Computed values

Task: estimate the r2SCAN+rVV10 result for the etch step (*O)SiF3 + PF5(g) → *OPF4 + SiF4(g) (PF5 breaking the last Si-O back bond; once the site has reacted with 2 HF) on α-cristobalite SiO2 cut along the (101) plane and hydroxylated to 4.9 Q³ Si–OH groups per nm² (cell area 1.63 nm²) (remark: not checked against measurements).
Answer: adsorption energy E_ads before reaction (negative = exothermic) -0.38 eV, relative energy of the separated products (separated reactants = 0) -0.17 eV, reaction energy before product desorption (relative to isolated reactants) -0.46 eV and energy required to desorb the volatile reaction product 0.29 eV

Q: What does r2SCAN+rVV10 give for the etch step (*Si)2SiF2 + HCl(g) → (*Si)SiClF2 + *SiH (HCl breaking the Si-Si back bond; once the site has reacted with 1 F2) on fluorine-terminated silicon (111) with one Si-F bond per top-layer atom (cell area 1.15 nm²) (remark: not checked against measurements; an adsorbed atom starts beneath the surface)?
A: The adsorption energy E_ads before reaction (negative = exothermic) is -0.16 eV.